First-principles data

At the r2SCAN level, Mg2Cd [I4/mmm, No. 139] shows a mean ε2 of the transitions between bands from 800 to 2500 nm of 51.9, a mean absorption of a small sphere in water from 700 to 1350 nm of 1.5 μm² per μm³ and a mean absorption of a small sphere in water from 400 to 700 nm of 4.9 μm² per μm³.